crystal; symmetry; case; theory; E_vac − E_CBM (G_0W_0) [eV]; conduction-band margin for H₂ generation at pH 7 from one-shot GW [eV]; G0W0 driving force for oxygen evolution at pH 7 [eV]; G₀W₀ minimum band-edge margin for overall water splitting at neutral pH on the lowest-energy surface [eV]
InGeSe; R-3m; (0001) surface; band alignment in G0W0 (on r²SCAN's bands); 5.03; -1.00; 0.57; -1.00